Calculated properties

When tetragonal CaHfN2 (space group I4_1/amd, no. 141) is calculated with PET-OMAD-S (machine-learned potential) (remark: doubtful: the cell is unstable against strain in DFT), the C11 is 376.2 GPa, the C12 is 85.79 GPa, the C13 is 80.58 GPa, the C33 is 334.5 GPa and the C44 is -164.5 GPa.

When tetragonal Cu2STe (space group I-42d, no. 122) is calculated with LDA (remark: doubtful: it relaxed to a cell whose proportions differ from the given one's by over 8%), the C11 is 86.53 GPa, the C12 is 77.26 GPa, the C13 is 93.72 GPa, the C33 is 109.9 GPa and the C44 is 14.41 GPa.

When InGa3Sb4 (space group P-43m) is calculated with PBEsol, the C11 is 73.41 GPa and the C12 is 36.19 GPa.

We ran PBEsol on hexagonal Zn3Ag3Al2 (space group P-62m, no. 189) (remark: doubtful: the cell is unstable against strain in DFT) and found that its C11 is 60.82 GPa, its C12 is 139.0 GPa, its C13 is 68.03 GPa, its C33 is 138.3 GPa and its C44 is 5.59 GPa.